Crystal & Case & Theory & Remark & O K-edge XAS onset shift vs. the same atom in the defect-free structure [eV] & O K-edge XAS centroid shift vs. the same atom in the defect-free structure [eV] \\
\hline
amorphous Ga-Zn oxide (Ga:Zn = 1:5) & O atom (neighbours Zn at 1.94 Å (which has 4 O), Zn at 1.97 Å (4 O), Zn at 1.98 Å (4 O), Zn at 2.05 Å (3 O); 2.85 Å from the defect) at an O vacancy (charge 0; the missing O was bonded to 4 Zn; nearest metals Zn at 1.3 Å, Zn at 1.7 Å, Zn at 1.8 Å, Zn at 2.9 Å and Zn at 3.5 Å) & LAK with a full core hole on r2SCAN geometries & such values missed their lab check; a learned potential made the glass & -0.38 & 0.07 \\
amorphous In-Ga-Zn oxide (In:Ga:Zn = 2:3:1) & O atom (of a hydroxyl; neighbours Zn at 2.02 Å (which has 4 O), In at 2.19 Å (6 O), In at 2.25 Å (6 O); H at 1.017 Å; 1.02 Å from the defect) at interstitial H (charge +1; as a hydroxyl; nearest metals Ga at 2.5 Å, In at 2.6 Å, Zn at 2.7 Å, In at 2.8 Å and Ga at 2.8 Å) & LAK with a full core hole on r2SCAN geometries & such values missed their lab check; a learned potential made the glass & 1.71 & 1.42 \\